{"formula": "ZnTe", "sg": "P6422, No. 181", "case": "applied [0001]–[1-100] shear of +2.25%", "xc": "PET-OMAD-S (machine-learned potential)", "lowest zone-centre optic mode frequency (negative when imaginary) [cm⁻¹]": 46.99}
{"formula": "Al7As5Sb2", "sg": "R3m, No. 160", "case": "pressure: 3 GPa", "xc": "PET-OMat-S (machine-learned potential)", "lowest zone-centre optic mode frequency (negative when imaginary) [cm⁻¹]": 32.61}